We ran r2SCAN on monoclinic GdLa$_{17}$O$_{24}$Cl$_{6}$ (No. 10) (remark: the magnetic order is undecided) and found that its maximum on-site magnetic moment is 6.91 μB, its net magnetization is 0.09 T and its energy of the lowest non-ferromagnetic order relative to the ferromagnetic state is 0.0 meV per magnetic atom.

When trigonal GaInMnS$_{4}$ (No. 156) is calculated with r2SCAN+U+rVV10, the maximum on-site magnetic moment is 4.14 μB, the net magnetization is 0.00 T, the absolute value of the spin polarization at E$_{F}$ is 0.00 % and the energy of the lowest non-ferromagnetic order relative to the ferromagnetic state is -71 meV per magnetic atom.